At the r2SCAN level, an O atom (bonded to 2 In, 1 Ga and 1 Zn at 1.84 to 2.20 Å) in amorphous InGaZnO4 (cooled at 270 K/ps) (defect-free, quenched sample 7) (remark: such values missed their lab check; a learned potential made the glass) shows a nuclear quadrupole coupling constant C_Q of ¹⁷O of 2.98 MHz and an asymmetry parameter η of the electric field gradient tensor of 0.55.